Calculated properties

ScGe (scandium monogermanide) [No. 63], +3% shear strain between [001] and [100] by PET-OMAD-S (machine-learned potential) (remark: without LO-TO splitting) → maximum zone-center phonon frequency (no LO-TO splitting) 280 1/cm
Al4NAs3 [Amm2] by DFT (PBEsol) (remark: without LO-TO splitting) → maximum zone-center phonon frequency (no LO-TO splitting) 550 1/cm